Computed values

When the reaction CH3OH* → CH3O* + H* on Ir(111) precovered with 1.9 (Cp) per nm² (1.61 nm² cell) is calculated with r2SCAN+rVV10//rev-vdW-DF2 (remark: the same calculation in rev-vdW-DF2 missed its lab check on clean surfaces' barriers; the layer has a lower arrangement that the search missed; it binds differently on the clean surface; the clean surface's cell may differ in width), the change in transition-state energy from the clean surface, with both energies relative to the gas is 0.06 eV. When the reaction SiH2Cl2* → SiH2Cl* + Cl* on Ni/Si-terminated NiSi(111) precovered with 2.6 PF3 per nm² (1.16 nm² cell) is calculated with optB88-vdW//rev-vdW-DF2 (remark: the same calculation in rev-vdW-DF2 missed its lab check on clean surfaces' barriers; the saddle is mainly another motion than the bond's breaking; the clean surface's value is doubtful), the change in transition-state energy from the clean surface, with both energies relative to the gas is 0.23 eV. When Nb(CH3)3Cl2* → Nb(CH3)2Cl2* + CH3* on NbSi2(10-12) with Si termination and a CH3 precoverage of 6.5 per nm² (in-plane cell area 1.53 nm²) is calculated with rev-vdW-DF2 (remark: this method missed its lab check on clean surfaces' barriers; the barrier may be far too high, as the path may not begin at the reactant's lowest pose; the saddle has no imaginary mode on a rigid slab; the surface itself rearranges; the layer rearranges into a higher form than its reference, and a lower one may exist; may include a further rebuilding of the surface; it binds differently on the clean surface), the change in transition-state energy from the clean surface, with both energies relative to the gas is 2.51 eV. We ran r2SCAN+rVV10//rev-vdW-DF2 on the reaction TiCl4* → TiCl3* + Cl* on Al-terminated γ-TiAl(110) precovered with 3.7 CH3CH(CH2)CH3 per nm² (in-plane cell area 1.37 nm²) (remark: the same calculation in rev-vdW-DF2 missed its lab check on clean surfaces' barriers; the barrier may be too high, as the path starts above the reactants' lowest state; the surface itself rearranges; the layer rearranges into a higher form than its reference, and a lower one may exist; may include a further rebuilding of the surface; the slab's lower magnetic state isn't used) and found that its change in transition-state energy from the clean surface, with both energies relative to the gas is 1.63 eV.